{"formula": "MoH2(ads) → MoH(ads) + H(ads) on the Mo(321) surface", "xc": "optB88-vdW//rev-vdW-DF2", "remark": "this method puts whole depositions too far uphill", "ΔE of reaction with adsorbates at infinite separation [eV]": -0.15}
{"formula": "reaction (Cp)* → CHCHCHCHCH* on Si-terminated TaSi2(10-12)", "xc": "rev-vdW-DF2", "remark": "not checked against measurements", "ΔE of reaction with adsorbates at infinite separation [eV]": -0.26}
{"formula": "formation of CH3* and SiF2* from SiF2CH3* on (10-11)-oriented hexagonal MoSi2 with a terminating Si layer", "xc": "RPBE//rev-vdW-DF2", "remark": "not checked against measurements", "ΔE of reaction with adsorbates at infinite separation [eV]": -0.17}
{"formula": "elementary step CH3NCH2* + * → CH3NCH* + H* on CoSi2(111) with Si termination", "xc": "optB88-vdW//rev-vdW-DF2", "remark": "not checked against measurements", "ΔE of reaction with adsorbates at infinite separation [eV]": 0.00}
{"formula": "conversion of adsorbed CH3CHC(O)CHCCC and adsorbed oxygen into adsorbed CH2CHC(O)CHCCC and adsorbed OH on Ir(211)", "xc": "optB88-vdW//rev-vdW-DF2", "remark": "not checked against measurements", "ΔE of reaction with adsorbates at infinite separation [eV]": -0.17}
{"formula": "CH3CH(CH3)NC(CH3)O(ads) → CH3CH(CH2)NC(CH3)O(ads) + H(ads) on the Co(0001) surface", "xc": "optB88-vdW//rev-vdW-DF2", "remark": "not checked against measurements", "ΔE of reaction with adsorbates at infinite separation [eV]": 0.11}
{"formula": "formation of 2 CCC* from open-chain C6* on the Rh(111) slab", "case": "chain-C6: a chain of bare carbon atoms", "xc": "rev-vdW-DF2", "remark": "not checked against measurements", "ΔE of reaction with adsorbates at infinite separation [eV]": 0.23}
{"formula": "the reaction Ti(NH3)I3* → Ti(NH2)I3* + H* on N/Ti-terminated TiN(100)", "xc": "rev-vdW-DF2", "remark": "this method puts whole depositions too far uphill", "ΔE of reaction with adsorbates at infinite separation [eV]": -0.52}